First-principles data

| Compound | Symmetry | Case | Method | Remark | Result |
|---|---|---|---|---|---|
| FeB-type hafnium monosilicide | Pnma | (100) slab, film 6.8 angstroms in thickness | r2SCAN+rVV10 | - | work function φ 2.86 eV |
| NbSnS$_4$ | - | 2D sheet | RPBE | - | work function φ 5.62 eV |
| Nb$_2$W | Fmmm | - | DFT-PBEsol | - | a-axis lattice constant 3.210 Å; lattice parameter b 4.560 Å; c lattice constant 13.73 Å; mass density 12.21 g/cc; avg. NN distance r$_{NN}$ 2.759 Å; minimum interatomic distance 2.759 Å |
| Pb$_6$SSe$_2$Te$_3$ | C2/m | (010) slab, film 19.9 angstroms in thickness | DFT-PBE | doubtful: it includes the strain energy of another functional's geometry | surface energy per unit area 0.30 J/m² |